| crystal | system | method | remark | result |
|---|---|---|---|---|
| a-InGaZnO4 (cooling rate 270 K/ps) | O atom (neighbours Zn at 2.00 Å (which has 4 O), In at 2.04 Å (5 O), Ga at 2.04 Å (5 O), In at 2.33 Å (5 O); 2.92 Å from the defect) at an O vacancy (charge 0; the missing O was bonded to 2 In and 2 Zn; nearest metals Zn at 1.7 Å, In at 1.9 Å, In at 2.1 Å, Zn at 2.6 Å and Zn at 3.2 Å) | r2SCAN ΔSCF | not checked against measurements; a learned potential made the glass | core-electron binding energy shift ΔCEBE of O 1s from the O mean in the defect-free film -0.39 eV |
| OH-terminated amorphous SiO2 (4.1 OH/nm²) | reaction O-H* + O-MoOCl3* → (O)2MoOCl2* + HCl (later ligand exchange; following O-H* + MoOCl4 → O-MoOCl3* + HCl; the grafted Mo is bonded to one O and one OH of the surface), 1.45 nm² simulation cell | transition-state theory on RPBE//r2SCAN+rVV10 | r2SCAN+rVV10 missed its lab check on barriers; one patch of a glass that a learned potential made | lg(k/s⁻¹) at 100 °C 2.0; lg(k/s⁻¹) at 200 °C 4.2; lg(k/s⁻¹) at 300 °C 5.6; lg(k/s⁻¹) at 400 °C 6.6 |
| HfO2 (hafnium oxide) | PKA on the Hf sublattice, monoclinic baddeleyite structure, axes a < b < c, β = 99°, bonded to 7 O, 192-atom cell at 0 K, kicked about 3° off [100], 33° from pointing at a bonded neighbour, on a line that passes 1.1 Å from the O atom 1.7 Å ahead, one trajectory after a recoil of 14.3 eV | r2SCAN molecular dynamics | may be off, as a trajectory didn't conserve energy well | E_kin of the PKA at 8.04 fs 13.00 eV; E_kin of the PKA at 14.18 fs 10.57 eV; E_kin of the PKA at 21.07 fs 7.99 eV; E_kin of the PKA at 28.29 fs 5.98 eV; E_kin of the PKA at 43.29 fs 2.87 eV; E_kin of the PKA at 62.04 fs 1.74 eV |
| clean Si(001) 2×1 | reaction SiH2(g) → SiH2* (addition to dangling bonds; the Si atom bridges the two sites) at the two atoms of one dimer (bare Si and bare Si), 2.36 nm² simulation cell | rev-vdW-DF2//r2SCAN+rVV10 | not checked against measurements; a structure isn't fully relaxed | reaction energy relative to the separated reactants -3.29 eV |